Calculated properties

[r2SCAN+rVV10] Ag(111) [Fm-3m]/PdAs2(111) [Pa-3], coincidence cell 2: work of separation per unit area = 1.87 J/m², minimum distance across the interface d_min = 2.67 Å, V_CPD = 0.0200 eV
[r2SCAN+rVV10] K2Se(111) [Fm-3m]/CdTe(110) [F-43m]: work of separation per unit area = 0.163 J/m², minimum distance across the interface d_min = 3.41 Å, interface dipole potential = -0.851 eV
[r2SCAN+rVV10] BaF2(110) [Fm-3m]/Cu2CdGeTe4(110) [I-42m]: work of separation per unit area = 0.453 J/m², minimum distance across the interface d_min = 2.00 Å, interface dipole potential = -1.49 eV
[r2SCAN+rVV10] Ti5Si4(001) [P4_12_12]/KH(110) [Fm-3m] (remark: this method failed a lab check: work of separation): work of separation per unit area = 1.16 J/m²
[r2SCAN+rVV10] Fm-3m Fe3Si(110) on P4/nmm CuMnAs(001): work of separation per unit area = 3.65 J/m², minimum distance across the interface d_min = 2.36 Å, V_CPD = 0.181 eV
[r2SCAN+rVV10] ZrSiS(001) [P4/nmm]/Co2B(211) [I4/mcm]: work of separation per unit area = 1.55 J/m², minimum distance across the interface d_min = 2.12 Å, V_CPD = -0.145 eV
[r2SCAN+rVV10] TiC(100) [Fm-3m]/AlP(110) [F-43m] (remark: this method failed a lab check: work of separation): work of separation per unit area = 1.39 J/m²
[r2SCAN+rVV10] SnS2(0001) [P-3m1]/SrSe(100) [Fm-3m]: work of separation per unit area = 0.337 J/m², minimum distance across the interface d_min = 3.38 Å, interface dipole potential = 0.600 eV
[r2SCAN+rVV10] R-3m CuGaO2(01-12) on P4/nmm SrHCl(001): work of separation per unit area = 0.368 J/m², minimum distance across the interface d_min = 2.76 Å, interface dipole potential = 0.316 eV
[r2SCAN+rVV10] YCrO3(110) [Pnma]/ZnO(10-10) [P6_3mc]: work of separation per unit area = 1.70 J/m², minimum distance across the interface d_min = 1.93 Å, interface dipole potential = -0.245 eV
[r2SCAN+rVV10] Hf2Si(211) [I4/mcm]/BP(110) [F-43m] (remark: this method failed a lab check: work of separation): work of separation per unit area = 3.33 J/m²
[r2SCAN+rVV10] Fd-3m ZrW2(111) on Fd-3m HfW2(111): work of separation per unit area = 7.38 J/m², minimum distance across the interface d_min = 2.67 Å, V_CPD = 1.37 eV
[r2SCAN+rVV10] Ba3In2O6(001) [I4/mmm]/BaZrO3(100) [Pm-3m]: work of separation per unit area = 2.68 J/m², minimum distance across the interface d_min = 2.07 Å, interface dipole potential = -0.868 eV
[r2SCAN+rVV10] Na(110) [Im-3m]/PdTe2(0001) [P-3m1]: work of separation per unit area = 1.22 J/m², minimum distance across the interface d_min = 2.91 Å, V_CPD = -1.94 eV
[r2SCAN+rVV10] Fm-3m PbSe(100) on C2/m BiSe2(10-1): work of separation per unit area = 0.602 J/m², minimum distance across the interface d_min = 2.96 Å, interface dipole potential = -0.405 eV
[r2SCAN+rVV10] Ta2O5(100) [C2/c]/4H SiC(11-20): work of separation per unit area = 2.23 J/m², minimum distance across the interface d_min = 1.71 Å, interface dipole potential = 0.134 eV
[r2SCAN+rVV10] P-62m Pd2Ge(10-10) on Pnma Ba3GeO(010) (remark: this method failed a lab check: work of separation): work of separation per unit area = 1.35 J/m²
[r2SCAN+rVV10] F-43m ZnSe(110) on R-3m Cs2O(0001): work of separation per unit area = 0.253 J/m², minimum distance across the interface d_min = 3.58 Å, interface dipole potential = 1.87 eV
[r2SCAN+rVV10] Ca4P2O(110) [I4/mmm]/GaAs(100) [F-43m]: work of separation per unit area = 1.17 J/m², minimum distance across the interface d_min = 2.33 Å, interface dipole potential = -2.73 eV
[r2SCAN+rVV10] CuAu3(111) [Pm-3m]/Cu(111) [Fm-3m], coincidence cell 2: work of separation per unit area = 2.92 J/m², minimum distance across the interface d_min = 2.41 Å, V_CPD = 0.152 eV
[r2SCAN+rVV10] Sr2Nb2O7(010) [Cmc2_1]/AgAlO2(10-10) [P6_3/mmc]: work of separation per unit area = 0.773 J/m², minimum distance across the interface d_min = 2.35 Å, interface dipole potential = -0.949 eV
[r2SCAN+rVV10] Co2B(110) [I4/mcm]/HfS2(0001) [P-3m1] (remark: this method failed a lab check: work of separation): work of separation per unit area = 1.56 J/m²
[r2SCAN+rVV10] Pb(001) on HfSiO4(100) (zircon structure) (remark: this method failed a lab check: a work of adhesion's change between two substrates): interface separation energy = 0.410 J/m², work of adhesion Wad (at most 2γ_metal) = 0.414 J/m², wetting angle θ = 96.4 deg
[r2SCAN+rVV10] Co2Al9(001) [P2_1/c]/CuFeO2(01-12) [R-3m] (remark: this method failed a lab check: work of separation): work of separation per unit area = 2.05 J/m²
[r2SCAN+rVV10] Pm-3m SrTiO3(100) on I-42m Cu2ZnSiTe4(001): work of separation per unit area = 0.715 J/m², minimum distance across the interface d_min = 1.92 Å, interface dipole potential = -2.27 eV
[r2SCAN+rVV10] ZrN(100) [Fm-3m]/Zr2Si(001) [I4/mcm]: work of separation per unit area = 3.23 J/m², minimum distance across the interface d_min = 2.22 Å, V_CPD = -1.88 eV
[r2SCAN+rVV10] SrWO4(112) [I4_1/a]/Ca2Si(001) [Pnma]: work of separation per unit area = 1.10 J/m², minimum distance across the interface d_min = 2.25 Å, interface dipole potential = 0.283 eV
[r2SCAN+rVV10] BaZnOS(010) [Cmcm]/Na3P(10-11) [P6_3/mmc]: work of separation per unit area = 0.372 J/m², minimum distance across the interface d_min = 2.84 Å, interface dipole potential = 0.790 eV
[r2SCAN+rVV10] I41/amd LuVO4(110) on Fm-3m BaS(100): work of separation per unit area = 0.538 J/m², minimum distance across the interface d_min = 2.62 Å, interface dipole potential = 1.16 eV
[r2SCAN+rVV10] Co(0001) [P6_3/mmc]/SmSI(0001) [R-3m] (remark: this method failed a lab check: work of separation): work of separation per unit area = 0.404 J/m²
[r2SCAN+rVV10] LaRh2(100) [Fd-3m]/MoO3(100) [Pnma] (remark: this method failed a lab check: work of separation): work of separation per unit area = 2.72 J/m²
[r2SCAN+rVV10] GdSb(100) [Fm-3m]/Ti(0001) [P6_3/mmc]: work of separation per unit area = 2.39 J/m², minimum distance across the interface d_min = 2.76 Å, V_CPD = -0.584 eV